Computed values

Formula; Space group; Case; Theory; Remark; Surface energy γ [J/m2]
(10-1)-oriented monoclinic Ca2ScTaO6 surface; P21/c, no. 14; -; DFT (PBEsol); -; 1.28
(001)-oriented orthorhombic PrCuGe2 surface; Cmcm, no. 63; -; DFT (r2SCAN); -; 0.95
(111)-oriented cubic Tl4Nb4O13 surface; F-43m, no. 216; -; r²SCAN+rVV10; -; 0.88
(112)-oriented tetragonal Hf2Si surface; I4/mcm, no. 140; -; DFT-LDA; -; 2.53
(001)-oriented monoclinic Y2Hf2N3 surface; C2/m, no. 12; -; DFT (r2SCAN); -; 1.80
(011)-oriented orthorhombic VSCl surface; Pmmn, no. 59; -; r²SCAN+D4; -; 0.38
Y2Ge2O7; P21/m; (12-1) surface; r²SCAN+rVV10; -; 1.19
(121)-oriented tetragonal Ca16HfGe15N32 surface; I-4, no. 82; -; DFT (r2SCAN); may be polar; 1.68
(20-23)-oriented hexagonal ordered Hf0.5Zr0.5 surface; P-6m2, no. 187; -; DFT (r2SCAN); -; 1.95
(001)-oriented tetragonal TlAg4Se3 surface; P4/mmm, no. 123; -; DFT (r2SCAN); -; 0.17
K5Bi4; C2/m; (201) surface; r²SCAN+rVV10; -; 0.32
(111)-oriented cubic MoZn7 surface; Fm-3m, no. 225; -; DFT (r2SCAN); -; 1.21
(10-10)-oriented trigonal NiGa15Si16O48 surface; P31m, no. 157; -; DFT (r2SCAN); -; 1.35
(001)-oriented tetragonal BaMn2P2 surface; I4/mmm, no. 139; -; DFT (r2SCAN); may be polar; 1.31
(123)-oriented orthorhombic Lu3Cu3Ga8 surface; Immm, no. 71; -; DFT (r2SCAN); -; 1.16
(301)-oriented orthorhombic Ca3Au3In surface; Pnma, no. 62; -; DFT (r2SCAN); -; 0.84